Simulation summary

DFT (r2SCAN) predicts that hafnium rhodium tin phosphide (Hf$_{36}$RhSn$_{18}$P$_{17}$) (space group P$\bar{3}$m1, trigonal) has a crystal density of 10.29 g/cm³, an energy relative to competing phases of 86 meV per atom, a cohesion energy of 5.72 eV atom⁻¹ and a DOS at the Fermi level of 0.62 per eV per atom.
Experiment gives As1 S3 Sb1 (P21/c) a density of 4.02 g/cm³ (getchellite, from X-ray cell). r²SCAN+rVV10 predicts that As1 S3 Sb1 (space group P2$_1$/c, monoclinic) has a crystal density of 3.91 g/cm³, an energy relative to competing phases of 18 meV per atom and a cohesion energy of 3.25 eV atom⁻¹.
DFT (r2SCAN) gives CePd₂In (space group #194) a crystal density of 9.03 g/cm³, an energy relative to competing phases of 3 meV per atom, a cohesion energy of 4.45 eV atom⁻¹ and a DOS at the Fermi level of 0.72 per eV per atom.
DFT (r2SCAN) predicts that Ge5 Te6 (space group R$\bar{3}$m, rhombohedral) has a crystal density of 6.13 g/cm³, an energy relative to competing phases of 46 meV per atom, a cohesion energy of 3.02 eV atom⁻¹ and a DOS at the Fermi level of 0.53 per eV per atom.